Computed values

Within DFT (r2SCAN), Sc2InAl [P4/mmm] is found to have an electrons per atom (filled shells, Al 3p) of 2.5 and a band centre from the Fermi level (filled shells, Al 3p) of -2.45 eV. Li2UMo2O10 [P-1] was studied in DFT (r2SCAN), where its electrons per atom (filled shells, O 2p) equals 4.7 and its band centre from the valence band top (filled shells, O 2p) equals -1.94 eV. Sr3Ir7Ga2 [R-3m] was studied in DFT (r2SCAN), where its electrons per atom (filled shells, Ir 5d) equals 8.2, its band centre from the Fermi level (filled shells, Ir 5d) equals -2.57 eV, its electrons per atom (filled shells, Ga 4s) equals 1.2, its band centre from the Fermi level (filled shells, Ga 4s) equals -7.25 eV, its electrons per atom (filled shells, Ga 4p) equals 2.2 and its band centre from the Fermi level (filled shells, Ga 4p) equals -3.92 eV. Within DFT (r2SCAN), FeIr5 [P4/mmm] is found to have an electrons per atom (filled shells, Fe 3d) of 6.5, a band centre from the Fermi level (filled shells, Fe 3d) of -3.62 eV, an electrons per atom (filled shells, Ir 5d) of 7.9 and a band centre from the Fermi level (filled shells, Ir 5d) of -3.90 eV. Within DFT (r2SCAN), Ca2NiRh3Ga4 [P-4m2] is found to have an electrons per atom (filled shells, Ga 4p) of 2.3 and a band centre from the Fermi level (filled shells, Ga 4p) of -3.04 eV. Within DFT (r2SCAN), La3Pd2Sn4 [C2/m] is found to have an electrons per atom (filled shells, La 5d) of 2.1, a band centre from the Fermi level (filled shells, La 5d) of -2.05 eV, an electrons per atom (filled shells, La 4f) of 0.1, a band centre from the Fermi level (filled shells, La 4f) of -1.56 eV, an electrons per atom (filled shells, Pd 4d) of 9.3 and a band centre from the Fermi level (filled shells, Pd 4d) of -3.06 eV. Y3Sc3ReTe2 [P-62m] was studied in DFT (r2SCAN), where its electrons per atom (filled shells, Y 4d) equals 2.3, its band centre from the Fermi level (filled shells, Y 4d) equals -2.21 eV, its electrons per atom (filled shells, Sc 3d) equals 1.9, its band centre from the Fermi level (filled shells, Sc 3d) equals -1.68 eV, its electrons per atom (filled shells, Re 5d) equals 6.2 and its band centre from the Fermi level (filled shells, Re 5d) equals -2.11 eV. Sc2AgSe [Cmcm] was studied in DFT (r2SCAN), where its electrons per atom (filled shells, Sc 3d) equals 1.9, its band centre from the Fermi level (filled shells, Sc 3d) equals -2.30 eV, its electrons per atom (filled shells, Ag 4d) equals 9.7, its band centre from the Fermi level (filled shells, Ag 4d) equals -5.50 eV, its electrons per atom (filled shells, Se 4p) equals 4.8 and its band centre from the Fermi level (filled shells, Se 4p) equals -4.96 eV. Within r2SCAN+U+rVV10, AgCrSnCl6 [P312] is found to have an electrons per atom (filled shells, Ag 4d) of 9.9, a band centre from the valence band top (filled shells, Ag 4d) of -1.82 eV, an electrons per atom (filled shells, Cr 3d) of 4.4, a band centre from the valence band top (filled shells, Cr 3d) of -3.26 eV, an electrons per atom (filled shells, Sn 5s) of 1.9 and a band centre from the valence band top (filled shells, Sn 5s) of -5.10 eV. BaSr2Au2 [P4/mbm] was studied in DFT (r2SCAN), where its electrons per atom (filled shells, Ba 5p) equals 6.0, its band centre from the Fermi level (filled shells, Ba 5p) equals -14.27 eV, its electrons per atom (filled shells, Au 5d) equals 9.9 and its band centre from the Fermi level (filled shells, Au 5d) equals -4.61 eV. Within r2SCAN+U, Na3LiPu2O6 [C2/m] is found to have an electrons per atom (filled shells, Pu 6d) of 1.5, a band centre from the valence band top (filled shells, Pu 6d) of -3.40 eV, an electrons per atom (filled shells, Pu 5f) of 4.8, a band centre from the valence band top (filled shells, Pu 5f) of -1.18 eV, an electrons per atom (filled shells, O 2p) of 4.9 and a band centre from the valence band top (filled shells, O 2p) of -2.63 eV. Within r2SCAN+rVV10, P2O3 [P21/c] is found to have an electrons per atom (filled shells, P 3p) of 1.8, a band centre from the valence band top (filled shells, P 3p) of -4.59 eV, an electrons per atom (filled shells, O 2p) of 4.6 and a band centre from the valence band top (filled shells, O 2p) of -5.17 eV.